Computed values

Rb3KAu2As2 (space group Pm) / r²SCAN+rVV10 / elastic constant (C11) 39.5 GPa / elastic constant (C12) 12.6 GPa / elastic constant (C13) 24.5 GPa / elastic constant (C22) 31.3 GPa / elastic constant (C23) 17.9 GPa / elastic constant (C33) 37.4 GPa
Ti7Cl16 (space group P2_1/c) / r²SCAN+U / electron mass (along c) 6.2 m_e